Calculated properties

Formula, Space group, System, Functional, Remark, Result
Y2O, Fddd, -, DFT (r2SCAN), -, lattice constant a 6.718 Å; lattice constant b 6.719 Å; lattice constant c 10.72 Å; density 5.319 g/cm³; mean distance to the nearest neighbour 2.383 Å; mean distance from O to its 6 nearest neighbours 2.418 Å
SrCu3, R-3m, -, MACE-MPA-0 (machine-learned potential), -, formation energy -0.08 eV/atom
NiTi2O5, Cmcm, "(001) facet, slab thickness = 4.9 Å", LDA+U, -, electron affinity 2.83 eV
M-type lutetium tantalate, -, "substitutional H impurity at the O site (HO) (3-fold site), 12.5% H doping", DFT (r2SCAN), -, calculated widest gap near the Fermi level 3.395 eV; calculated gap between filled and empty levels 0.857 eV
In2AsPS4Se4, C2, -, DFT (PBEsol), -, hole mass (harmonic mean over directions) 0.685 m_e; energy of mixing from InPS2Se2 and InAsS2Se2 in the C2 structure 1.065 meV/atom
TiRu2Si, Fm-3m, "(110) facet, slab thickness = 14.7 Å", hybrid DFT (HSE06), doubtful: it includes the strain energy of another functional's geometry, surface energy 2.97 J/m2
V2CrCo, P4/mmm, -, DFT (PBEsol), -, bulk modulus 234 GPa
Sc3CuAg2Se6, P-31m, -, DFT (PBEsol), doubtful: the gap is so narrow that the bands may be inverted, hole mass (harmonic mean over directions) 0.229 m_e
AlSiP3, Pnma, "(001) facet, slab thickness = 9.1 Å", PET-OMAD-S (machine-learned potential), -, surface energy 0.77 J/m2
rutile-type iridium oxide, -, "(100) facet, slab thickness = 4.5 Å", DFT (r2SCAN), doubtful: it includes the strain energy of another functional's geometry, surface energy 2.18 J/m2
Ba2TiRuO6, I4/mmm, "neutral Ti-on-Ba antisite, 30-atom cell", DFT (PBEsol), -, density of states within about 0.4 eV of the Fermi level 0.319 states/eV per atom; spin polarisation near the Fermi level -44.39 %; net spin moment of the cell 3.984 μB; largest spin moment on one atom 0.971 μB
Co6BSn2, Fm-3m, -, DFT (PBEsol), -, lowest optical phonon at the zone centre (negative if imaginary) 106.5 cm⁻¹
Pb5STe4, R-3m, "(11-20) surface, 9.0 Å film", hybrid DFT (HSE06), -, ionization energy 5.05 eV
Ti3AlO, Cmcm, -, r²SCAN+D3(BJ), -, formation energy -1.42 eV/atom
In3Au2SbP4, Cm, -, DFT (PBEsol), -, density of states within about 0.4 eV of the Fermi level 0.463 states/eV per atom
Ti3Nb2Ru5, P4/mmm, "(101) facet, slab thickness = 12.0 Å", HISS, -, calculated band gap 0.00 eV
Fe2Pt, -, "(001) slab, ~11 Å thick, outermost Fe replaced by Ni", hybrid DFT (HSE06), -, net magnetic moment 1.89 μB/atom
La3AuS6, P-1, "substitutional Y impurity at the La site (YLa) (7-fold site), 1 out of 9", r²SCAN+rVV10, doubtful: it includes the strain energy of another functional's geometry, substitution energy 0.31 eV
Ta2Mo, P4/nmm, "(100) surface, 8.0 Å film", DFT-LDA, -, density of states within about 0.2 eV of the Fermi level 1.066 states/eV per atom
MgZn2NiO4, Cmmm, -, OFR2, -, largest spin moment on one atom 1.594 μB; energy of mixing from Mg3NiO4 and Zn3NiO4 in the Cmmm structure 4.070 meV/atom
Sc2MnTiO6, R3, "substitutional Ag impurity at the Mn site (AgMn), 1 out of 4", PBEsol+DMFT, -, largest lasting moment of a d shell in the paramagnet 4.754 μB; largest instantaneous moment of a d shell 4.780 μB
Ti2TaMoS8, Imm2, "neutral S vacancy (VS) (site 1 of 4), cell size N_atoms = 24", r²SCAN+D3(BJ), -, mean outward shift of the defect site's first shell of neighbours 0.122 Å; largest shift of a host atom 0.355 Å
RuRh5Al6, Immm, "(001) facet, slab thickness = 6.3 Å", r²SCAN+D3(BJ)-ATM, -, surface energy 2.48 J/m2
Fe6GaSi, P4/mmm, "substitutional In impurity at the Ga site (InGa), 1 out of 4", DFT (r2SCAN), doubtful: it includes the strain energy of another functional's geometry, substitution energy 1.35 eV